Compound, Space group, Case, Functional, net spin moment [Bohr magnetons per atom]
monoclinic intermetallic IrCo2Ni8, No. 12, under uniaxial strain of -1% in the [010] direction, DFT (PBEsol), 0.78
tetragonal intermetallic HfTiZr4Ga4, No. 83, -, HISS, 0.44
cubic Ba2NiO4 (barium nickel oxide), No. 227, -, DFT (PBEsol), 0.57
NiZn3, I4/mmm, on the lattice of NiAu3, r2SCAN meta-GGA, 0.00